Within r²SCAN+rVV10, the (0 1 1) face of orthorhombic BaCl2 is found to have an ionization potential of 7.3 eV. Within r²SCAN, the (0001) surface of CdGeO3 ilmenite in R-3 is found to have an ionization potential of 5.8 eV.